DFT results

compound & space group & theory & calculated bandgap energy [eV] \\
\hline
Au1 K5 O2 S1 & P4/mmm, tetragonal & WC & 1.68 \\
Ca4NSbTe & Cmcm & r²SCAN & 1.03 \\
Fe2 Mn1 S4 & C2/m, monoclinic & HSE12 & 0.00 \\
Ir2 Te1 & P6$_3$/mmc, hexagonal & GGA-PBEsol & 0.00 \\